First-principles data

With PBE, we obtain for RhCuAl4 [#97] an electronic density of states near the Fermi level (within about 0.2 eV) of 0.385 states/eV per atom.
Calculations on a sheet of SnS (+3% biaxial strain in its plane) with PBE yield an ionization potential (IP) of 4.94 eV.
Calculations on Sr2TiPbO6 [#123] with HSE06 yield a calculated E_gap of 1.22 eV.
With r2SCAN+rVV10, we obtain for ZrV2SSe5 [P3m1] an electronic density of states near the Fermi level (within about 0.2 eV) of 0.394 states/eV per atom, a near-E_F spin polarization of 69.46 % and a maximum local spin moment of 1.364 μB.
With PET-MAD-S 1.6 (machine-learned potential), we obtain for WCS [C2/m] a K_0 of 225 GPa.
With vdW-DF-cx, we obtain for NiAg2Cu4 [#107] (at 16 GPa) an electronic density of states near the Fermi level (within about 0.2 eV) of 0.318 states/eV per atom.
Calculations on FePtNi2 [#166] with EAM (force field) yield a C44 of 50.01 GPa, a ν (Hill average) of 0.355, an isotropic aggregate V_P of 4.251 km s⁻¹, a transverse elastic wave velocity in the polycrystal of 2.013 km s⁻¹ and an elastic-constant Debye temperature T_D of 295.0 K.
Calculations on PtPd2NiGe4 [#6] with AM05 yield an electronic density of states near the Fermi level (within about 0.2 eV) of 0.320 states/eV per atom.